Calculated properties

[phonons alone in r2SCAN, at 300 K] hexagonal Au2Ba (space group No. 191): electron mean free path λ (300 K) = 13.6 nm
[r2SCAN+rVV10] tetragonal SeTl2 (space group No. 97): mass density = 8.92 g/cm3, E_compound − E_competing phases = 13 meV/atom, atomization energy per atom = 2.88 eV atom⁻¹, DOS at E_F = 0.02 per eV per atom; vs measured: SeTl2 (phase not stated): cohesive energy = 2.37 eV per atom (heats of formation); SeTl2 (tetragonal, P4/n): density = 9.05 g/cm³
[DFT-r2SCAN] cubic InNbRh2 (space group No. 225): highest magnetic moment on any atom = 0.40 μ_B, magnetisation μ_0M = 0.20 T, abs(P(E_F)) = 10 %, E(lowest non-FM order) − E(FM) = 6 meV per magnetic atom
[DFT-r2SCAN] PbGaCl3 (space group R3c): electron effective mass in the lightest direction = 0.49 m_0, maximum directional electron effective mass = 1.58 m_0, electron density-of-states effective mass = 2.16 m_0, interband spacing to the next-higher band at the electron band edge = 0.26 eV, minimum energy separation to the next conduction band for states near the CBM = 0.00 eV, m_h* along the lightest direction = 2.98 m_0